Calculated properties

Within HSE06, the vacancy–Si complex (V_B–Si_B) in BN (space group F4̄3m) (charge 0, spin 1, about Cs symmetry, nucleus: B with 4 N at 1.50 to 1.58 Å, 3.09 Å from the atom with the most spin, mean of 2 alike) (remark: in a test radical the isotropic part was over 25% off the all-electron value) is found to have an A(¹¹B) principal value (smallest in magnitude) of -5.47 MHz, a principal ¹¹B hyperfine coupling constant with the second-largest absolute value of -8.10 MHz, a largest-magnitude principal value of the ¹¹B hyperfine tensor of -8.79 MHz and a core-polarization contribution to the ¹¹B isotropic hyperfine coupling constant of 0.81 MHz.